crystal; space group; functional; enthalpy of formation [eV/atom]
triclinic C18H9BF10N2; P-1, triclinic; r2SCAN+rVV10; -0.53
monoclinic Ba2EuPoO6; C2/m, monoclinic; r²SCAN; -2.43